Simulation summary

Crystal	Symmetry	Case	Functional	Remark	Result	experiment
HfNi2Sb	No. 194	+1.5% isotropic strain within the (11-20) plane	MACE-MPA-0 (machine-learned potential)	-	energy relative to the unstrained cell 4.568 meV/atom; mean in-plane stress, positive in tension 2.938 GPa	-
InGaAs2	No. 156	-	PBEsol+D3	-	lowest optical phonon at the zone centre (negative if imaginary) 40.55 cm⁻¹	-
VMo2Mn3C4	No. 38	-	DFT (PBE)	-	formation energy 0.16 eV per atom	-
ScCu2InO4	No. 164	-	DFT (PBEsol)	without LO-TO splitting	highest zone-center phonon 731 cm⁻¹	-
β-Sn	I41/amd	+2% biaxial strain in the (001) plane	DFT (PBE)	-	density of states within about 0.2 eV of the Fermi level 0.525 states/eV per atom; mean Fermi velocity 12.10 10⁵ m/s; mean in-plane stress, positive in tension 1.723 GPa	-
TiMo3	R-3m	-	DFT (PBE)	-	density of states within about 0.2 eV of the Fermi level 0.806 states/eV per atom; mean Fermi velocity 5.312 10⁵ m/s	-
Ta5NbN6	No. 146	-	WC	doubtful: it includes the strain energy of another functional's geometry	formation energy -0.88 eV per atom	-
SnSi5Ge6	No. 6	-	GFN1-xTB (tight binding)	-	lowest optical phonon at the zone centre (negative if imaginary) 36.81 cm⁻¹	-
InGaN2	No. 8	-	DFT (PBEsol)	-	volume 13.4 Å³ per atom	-
NiAuSn8	No. 21	-	DFT (PBEsol)	-	formation energy -0.15 eV per atom	-
LuGa2AlS6	No. 146	-	SevenNet-l3i5+D3(BJ) (machine-learned potential)	-	elastic constant C44 21.17 GPa; Poisson's ratio (Hill average) 0.357; longitudinal speed of sound in a polycrystal 5.155 km/s; transverse speed of sound in a polycrystal 2.429 km/s; elastic Debye temperature 304.9 K	-
FeNiO2	P3m1	-3.6% biaxial strain in the (0001) plane	DFT (PBE)	-	volume 9.4 Å³ per atom	-
TaZrSi2	No. 166	-2% isotropic strain within the (0001) plane	MACE-MPA-0 (machine-learned potential)	without LO-TO splitting	highest zone-center phonon 359 cm⁻¹	-
PbZrO3	No. 99	-	PW91	-	hole mass (harmonic mean over directions) 0.584 m_e	-
Li2TiMoO6	No. 148	fixed Li2HfMoO6 cell	DFT-LDA	-	mean distance to the nearest neighbour 1.951 Å; mean distance from the Ti site to its 6 nearest neighbours 1.973 Å	-
RuNbO4	No. 65	+2.4% isotropic strain within the (100) plane	DFT (PBEsol)	-	magnetic moment 0.00 μB per atom	-
Pb2ZnI6	No. 156	-	DFT-LDA	doubtful: it includes the strain energy of another functional's geometry	formation energy -0.86 eV per atom	-
La6AlSb	No. 123	-	PET-OMat-S (machine-learned potential)	-	elastic constant C44 28.44 GPa	-
cubic SrMnO3	-	fixed SrVO3 cell	DFT-LDA	doubtful	density of states within about 0.2 eV of the Fermi level 0.385 states/eV per atom; spin polarisation near the Fermi level 87.54 %	-
NaBiO3	No. 161	initial space group R3c	r2SCAN meta-GGA	-	density 7.064 g/cm³; mean distance to the nearest neighbour 2.129 Å; lattice constant a 5.673 Å; shortest distance from Bi to another atom 2.088 Å	NaBiO3 (R-3): density 6.5 g/cm³ (given as relative density)
CdMgF4	No. 65	-	DFT (PBEsol)	-	shear modulus (Hill average) 30.98 GPa; Young's modulus (Hill average) 83.71 GPa; Poisson's ratio (Hill average) 0.351; longitudinal speed of sound in a polycrystal 5.482 km/s; transverse speed of sound in a polycrystal 2.626 km/s	-
Cs4GaVAs4	I222	-2.4% biaxial strain in the (010) plane	PET-OMat-S (machine-learned potential)	-	volume 36.6 Å³ per atom	-
FeCoNi	P3m1	+1.5% biaxial strain in the (0001) plane	DFT (PBE)	-	volume 11.4 Å³ per atom	-
Al6P5As	C222	-	r2SCAN meta-GGA	-	volume 20.9 Å³ per atom	-